DFT results

| formula | space group | system | functional | remark | formation energy [eV] |
|---|---|---|---|---|---|
| Ca3Ag3As2Sb | P31m | neutral Ca vacancy, 27-atom cell, from the pure elements | PBEsol | - | 3.28 |
| Bi₂Ge₂STe₄ | R3m, rhombohedral | neutral V_Te (next to 3 Bi), 36-atom supercell, referenced to the pure elements | r2SCAN | doubtful: it includes the strain energy of another functional's geometry | 1.35 |
| Si₃Y₄ | I4̄3d, cubic | neutral Oᵢ, silicon-rich, 28 atoms/cell | PBEsol | - | -3.68 |
| PbRb₂Te₂ | Ibam, orthorhombic | neutral V_Te, 30-atom supercell, referenced to the pure elements | HSE06 | doubtful: it includes the strain energy of another functional's geometry | 2.26 |
| PbSe₂Sn | P1̄, triclinic | neutral V_Pb (site 1 of 2), 24-atom supercell, referenced to the pure elements | TM | doubtful: it includes the strain energy of another functional's geometry | 1.20 |
| ZrPd6Au2 | C2/m | neutral Pd vacancy (next to 3 Au and 9 Pd), 36-atom cell, from the pure elements | HSE06 | doubtful: it includes the strain energy of another functional's geometry | 1.47 |
| AgBa₄Zn₃ | Pmm2, orthorhombic | neutral V_Ag, 32-atom supercell, referenced to the pure elements | PBEsol | doubtful: it relaxed to a cell whose proportions differ from the given one's by over 8% | 0.84 |
| CuIrSc₂ | P4/mmm, tetragonal | neutral V_Ir, 32-atom supercell, referenced to the pure elements | PBEsol | - | 2.50 |
| Cu₅La | F4̄3m, cubic | neutral V_Cu (6-fold site), lanthanum-rich, 24 atoms/cell | HSE06 | doubtful: it includes the strain energy of another functional's geometry | 0.52 |
| MgSn₉Y₂ | P4/mmm, tetragonal | neutral Hᵢ, 24-atom supercell, referenced to the pure elements | HSE06 | doubtful: it includes the strain energy of another functional's geometry | 0.75 |
| C₂HfTa | R3̄m, rhombohedral | neutral V_Ta, 28-atom supercell, referenced to the pure elements | WC | doubtful: it includes the strain energy of another functional's geometry | 6.57 |
| In₂N₇Sc₂Y₃ | Imm2, orthorhombic | neutral Oᵢ, 28-atom supercell, referenced to the pure elements | BLYP | doubtful: it includes the strain energy of another functional's geometry | 0.44 |
| ScNi2Si | P63/mmc | neutral Ni vacancy, 32-atom cell, from the pure elements | LDA | doubtful: it includes the strain energy of another functional's geometry | 1.80 |
| Pb8S5SeTe2 | P2/m | neutral Se-on-Pb antisite (next to 4 S and 2 Te), 32-atom cell, from the pure elements | PET-OMat-S (machine-learned potential) | - | 1.78 |
| AlN₆Sc₅ | Cmmm, orthorhombic | neutral Liᵢ, 24-atom supercell, referenced to the pure elements | PBEsol | - | 2.55 |
| HfSi2O6 | C2/c | neutral Si-on-Hf antisite, 36-atom cell, from the pure elements | LDA | doubtful: it includes the strain energy of another functional's geometry | 4.60 |
| Mg₂Si₂Y | P4/mmm, tetragonal | neutral V_Y, 30-atom supercell, referenced to the pure elements | r2SCAN | - | 3.56 |
| GaSi₂Ta₅ | I4/mcm, tetragonal | neutral Si_Ga, 32-atom supercell, referenced to the pure elements | PBEsol | - | -0.78 |
| iron monoaluminide | Imma, orthorhombic | neutral Fe_Al, iron-rich, 36 atoms/cell | SOGGA11 | doubtful: it includes the strain energy of another functional's geometry | -0.23 |
| AuBi₂Ni | P3̄m1, trigonal | neutral Au_Ni, 36-atom supercell, referenced to the pure elements | PBEsol | doubtful | 0.09 |
| Ge₅MoSi₅W₄ | Cm, monoclinic | neutral V_Ge (next to 2 Ge, 3 Si and 5 W), 30-atom supercell, referenced to the pure elements | r²SCAN+SOC | doubtful: it includes the strain energy of another functional's geometry | 1.60 |
| GeLa₂Pt₄Si₃ | P4̄m2, tetragonal | neutral V_Pt (site 2 of 3), 30-atom supercell, referenced to the pure elements | PBEsol | - | 2.09 |
| In₇P₂Sb₅ | P1, triclinic | neutral V_P (site 1 of 2), 28-atom supercell, referenced to the pure elements | vdW-DF3-opt1 | doubtful: it includes the strain energy of another functional's geometry | 1.96 |
| LaScO3 | P21/m | neutral La-on-Sc antisite, 30-atom cell, from the pure elements | r2SCAN | - | 1.35 |